Simulation summary

C11H14N2O7S (P21) by r2SCAN+rVV10 -> atomic volume 9 Å³/atom